Computed values

At the r2SCAN+U level, SrSeF (001) (space group C2/m) shows a surface formation energy of 0.20 J/m². According to r²SCAN, the (010) surface of Lu2Sc2Te3Se2S2 (space group P-1) has a surface formation energy of 0.34 J/m². According to r²SCAN, the (0001) surface of WBe2 (space group P63/mmc) has a surface formation energy of 3.22 J/m². At the r²SCAN level, TcMo2Si (101) (space group P42/mmc) shows a surface formation energy of 2.62 J/m².